Simulation summary

According to r2SCAN+SOC, Fe₄Ge₃SiY₂ (Amm2, no. 38) has a density of electronic states g(E) within roughly 0.4 eV on either side of the Fermi level of 0.733 states/eV per atom, a largest atomic spin magnetic moment of 2.266 Bohr magnetons and a largest absolute orbital contribution to an atom's magnetic moment of 0.054 Bohr magnetons.
According to r2SCAN meta-GGA, ordered CdS₀.₅Se₀.₅ (Cm, no. 8) has a mean atomic volume of 27.1 Å3/atom.
According to OFR2, ZrSi2-type Ge₂Hf has a density of electronic states g(E) within roughly 0.2 eV on either side of the Fermi level of 0.276 states/eV per atom.
At the HSE06+D3(BJ) level, PtS₄Se₂Ta₂ (C2/m, no. 12) shows an enthalpy of formation of -1.00 eV atom⁻¹.